ωB97M-V//ωB97X-D3(BJ) predicts that the homogeneous gas reaction Nb(CH₃O)₅ + OH → Nb(CH₃O)₄(HCHO) + H₂O (abstraction route) has a transmission coefficient κ (Eckart tunneling, highest TS, 100 °C) of 1, a transmission coefficient κ (Eckart tunneling, highest TS, 200 °C) of 1, a transmission coefficient κ (Eckart tunneling, highest TS, 300 °C) of 1 and a transmission coefficient κ (Eckart tunneling, highest TS, 400 °C) of 1.

ωB97M-V//ωB97X-D3(BJ) predicts that the gas-phase silylation MoO2(acac)2 + SiHCl3 → MoO2(SiCl3)(acac) + Hacac (Hacac: acetylacetone (enol), acac: acetylacetonate) has a transmission coefficient κ (Eckart tunneling, highest TS, 100 °C) of 6.1, a transmission coefficient κ (Eckart tunneling, highest TS, 200 °C) of 2.7, a transmission coefficient κ (Eckart tunneling, highest TS, 300 °C) of 1.9 and a transmission coefficient κ (Eckart tunneling, highest TS, 400 °C) of 1.6.

ωB97M-V//ωB97X-D3(BJ) gives the gas-phase ligand exchange Ni(dmap)2 + Si2H6 → NiH(dmap) + CH3N(CH3)CH2CH(CH3)OSiH2SiH3 (dmap: 1-dimethylamino-2-propoxide) an Eckart-barrier tunnelling transmission coefficient at 100 °C for the highest saddle point along the triplet reaction path of 1, an Eckart-barrier tunnelling transmission coefficient at 200 °C for the highest saddle point along the triplet reaction path of 1, an Eckart-barrier tunnelling transmission coefficient at 300 °C for the highest saddle point along the triplet reaction path of 1 and an Eckart-barrier tunnelling transmission coefficient at 400 °C for the highest saddle point along the triplet reaction path of 1.

ωB97M-V//ωB97X-D3(BJ) gives the formation of RuO(CO)₃ and N₂ from Ru(CO)₃ and N₂O by gas-phase O-atom transfer (remark: spin-contaminated) a transmission coefficient κ (Eckart tunneling, highest TS, 100 °C) of 1, a transmission coefficient κ (Eckart tunneling, highest TS, 200 °C) of 1, a transmission coefficient κ (Eckart tunneling, highest TS, 300 °C) of 1 and a transmission coefficient κ (Eckart tunneling, highest TS, 400 °C) of 1.

ωB97M-V//ωB97X-D3(BJ) (ωB97X-V for some structures) gives the vapor-phase oxidative addition (OA) step Ru(C₆H₆) + HF → RuH(C₆H₆)F an Eckart-barrier tunnelling transmission coefficient at 100 °C for the highest saddle point along the triplet reaction path of 2.1, an Eckart-barrier tunnelling transmission coefficient at 200 °C for the highest saddle point along the triplet reaction path of 1.6, an Eckart-barrier tunnelling transmission coefficient at 300 °C for the highest saddle point along the triplet reaction path of 1.4 and an Eckart-barrier tunnelling transmission coefficient at 400 °C for the highest saddle point along the triplet reaction path of 1.2.

ωB97M-V//ωB97X-D3(BJ) gives the gas-phase formation of WH₃Cl₃ and SiH₃Cl from WH₂Cl₄ and SiH₄ via ligand exchange a transmission coefficient κ (Eckart tunneling, highest TS, 100 °C) of 1, a transmission coefficient κ (Eckart tunneling, highest TS, 200 °C) of 1, a transmission coefficient κ (Eckart tunneling, highest TS, 300 °C) of 1 and a transmission coefficient κ (Eckart tunneling, highest TS, 400 °C) of 1.

ωB97M-V//ωB97X-D3(BJ) gives the gas-phase protolysis SiCl3F + HCl → SiCl4 + HF a transmission coefficient κ (Eckart tunneling, highest TS, 100 °C) of 1.5, a transmission coefficient κ (Eckart tunneling, highest TS, 200 °C) of 1.3, a transmission coefficient κ (Eckart tunneling, highest TS, 300 °C) of 1.2 and a transmission coefficient κ (Eckart tunneling, highest TS, 400 °C) of 1.1.

ωB97M-V//ωB97X-D3(BJ) predicts that the protonolysis reaction Sn(CH₃)₃F(g) + HF(g) → Sn(CH₃)₂F₂(g) + CH₄(g) has a transmission coefficient κ (Eckart tunneling, highest TS, 100 °C) of 2.2, a transmission coefficient κ (Eckart tunneling, highest TS, 200 °C) of 1.6, a transmission coefficient κ (Eckart tunneling, highest TS, 300 °C) of 1.4 and a transmission coefficient κ (Eckart tunneling, highest TS, 400 °C) of 1.3.